Calculated properties

formula & space group & functional & atomic volume [Å³/atom] \\
\hline
Li2MgSiS4 & Pnma & r2SCAN & 20 \\
Br$_{2}$Cs$_{2}$I$_{3}$La & Cmcm, #63 & r2SCAN & 43 \\
CsSSe & C2/c, #15 & r2SCAN+rVV10 & 36 \\
Al$_{2}$Cu$_{2}$P$_{7}$Si$_{3}$ & Imm2, #44 & r2SCAN & 18 \\